formula  symmetry  functional  remark  result  measured
CdZn3Se3Te  Cm  HSE06  -  calculated band gap 1.29 eV  -
ordered CdI1.5Cl1.5  C2  N12  -  elastic Debye temperature 61.01 K  -
melonite (nickel ditelluride)  -  PBEsol+DMFT  -  largest lasting moment of a d shell in the paramagnet 0.073 μB; largest instantaneous moment of a d shell 0.998 μB; mass enhancement of the quasiparticles 1.133  -
CaZn2SeO6  R3  RPA@r2SCAN  -  formation energy -1.65 eV/atom  -
TaNb2TiN4  P3m1  LDA  -  density of states within about 0.2 eV of the Fermi level 0.358 states/eV per atom  -
MgCdSnSe2S  Cm  r2SCAN+D3(BJ)-ATM  -  formation energy -0.87 eV/atom  -
CdSiN2  I-4m2  TM  -  density of states within about 0.2 eV of the Fermi level 0.131 states/eV per atom  -
Cu2InCoSe4  I-42m  r2SCAN+rVV10  -  density of states within about 0.2 eV of the Fermi level 0.456 states/eV per atom; spin polarisation near the Fermi level 44.21 %; largest spin moment on one atom 2.209 μB  -
Pb2Sb2STe4  R3m  r2SCAN+rVV10  -  volume 32.4 Å³/atom  -
Ti4HfRu  P4/mmm  HSE06  -  volume 17.1 Å³/atom  -
Tl3SCl  C2/m  rVV10  -  formation energy -0.66 eV/atom  -
potassium nitrite (KNO2)  Imm2  HSE06  -  calculated smallest direct gap 4.698 eV  -
cubic TiS2  Fd-3m  PET-OMAD-S (machine-learned potential)  -  longitudinal speed of sound in a polycrystal 5.095 km/s; transverse speed of sound in a polycrystal 2.913 km/s; elastic Debye temperature 364.6 K  TiS2 (P-3m1): Debye temperature = 234 K (calorimetric, from T^3 term, counting one atom per mole, low-temperature heat capacity)
CuNbVO6  P1  PBEsol  -  mean distance from Nb to its 5 nearest neighbours 1.929 Å  -
LiMoCl6  R-3  r2SCAN  without LO-TO splitting  highest zone-center phonon frequency 361 cm-1  -
NaBiTe2  R-3m  DD-r2SCANH+SOC  -  calculated smallest direct gap 0.997 eV  -
Ca3CdO4  Cmmm  SG4  -  highest zone-centre vibration of the computed cell 464.6 cm⁻¹  -
ZnHgS2  I-42d  PBEsol  -  elastic constant C33 85.49 GPa; elastic constant C44 34.06 GPa; highest zone-centre vibration of the computed cell 318.6 cm⁻¹; Poisson's ratio (Hill average) 0.344; longitudinal speed of sound in a polycrystal 4.033 km/s; transverse speed of sound in a polycrystal 1.966 km/s  -
SrAgGa3  Fmm2  SOGGA  -  density of states within about 0.4 eV of the Fermi level 0.354 states/eV per atom  -
Fr4Na4Te3Se  I4mm  r2SCAN  -  mean electron effective mass 0.22 m_e  -
LaYAuPd  F-43m  PET-OMat-S (machine-learned potential)  -  longitudinal speed of sound in a polycrystal 3.015 km/s; transverse speed of sound in a polycrystal 0.743 km/s; elastic Debye temperature 87.03 K  -
Au4In7Sb  P-43m  MS-PBEl  doubtful  density of states within about 0.4 eV of the Fermi level 0.294 states/eV per atom  -
Co4Ni2AlIn5  I4/mmm  MACE-MPA-0 (machine-learned potential)  without LO-TO splitting  highest zone-center phonon frequency 247 cm-1  -
Sr4Mg2SbAs3  Cm  r2SCAN+rVV10  doubtful: it includes the strain energy of another functional's geometry  energy of mixing from Sr2MgSb2 and Sr2MgAs2 in the Cmc21 structure 4.623 meV/atom  -